compound  system  functional  result
wurtzite GaN with Mg on 4.17% of the cation sites and Sn on 4.17% of the cation sites  stress-free, one quasi-random Ga44Mg2Sn2N48 cell  r2SCAN+rVV10  average Bader charge of Ga 1.66 e; average Bader charge of Mg 1.69 e; average Bader charge of Sn 2.04 e; average Bader charge of N -1.68 e
Y-doped zinc-blende GaN (4.17% of cations replaced)  stress-free, one quasi-random Ga46Y2N48 cell  r2SCAN+rVV10  average Bader charge of Ga 1.65 e; average Bader charge of Y 1.99 e; average Bader charge of N -1.66 e
random zinc-blende Ga0.833In0.167As alloy  -  DFT-r2SCAN  average Bader charge of Ga 0.77 e; average Bader charge of In 0.83 e; average Bader charge of As -0.78 e
wurtzite GaN with 16.7% Ca and 16.7% Sn on the cation sublattice  stress-free, one quasi-random Ga32Ca8Sn8N48 cell  r2SCAN+rVV10  average Bader charge of Ga 1.64 e; average Bader charge of Ca 1.45 e; average Bader charge of Sn 2.00 e; average Bader charge of N -1.67 e
Ga-doped m-ZrO2 (P21/c), 6.25 cat% Ga, with 1.56% compensating O vacancies  clamped to the polar phase's (001) plane at -2% biaxial strain, in its own lowest orientation, one quasi-random Zr30Ga2O63 cell  r2SCAN+rVV10  average Bader charge of Ga 2.00 e; average Bader charge of Zr 2.67 e; average Bader charge of O -1.34 e
zinc-blende phase of GaN in which magnesium substitution for 6.25% of the cations is compensated by vacancies on 2.08% of the nitrogen sublattice  stress-free, one quasi-random Ga45Mg3N47 cell  r2SCAN+rVV10  average Bader charge of Ga 1.64 e; average Bader charge of Mg 1.67 e; average Bader charge of N -1.68 e
wurtzite Ga0.75Sc0.25N with In on 16.7% of the cation sites  stress-free, one quasi-random Ga28Sc12In8N48 cell  r2SCAN+rVV10  average Bader charge of Ga 1.64 e; average Bader charge of In 1.55 e; average Bader charge of Sc 1.90 e; average Bader charge of N -1.69 e
indium-doped wurtzite GaN (33.3% of cation sites)  stress-free, one quasi-random Ga32In16N48 cell  r2SCAN+rVV10  average Bader charge of Ga 1.66 e; average Bader charge of In 1.56 e; average Bader charge of N -1.63 e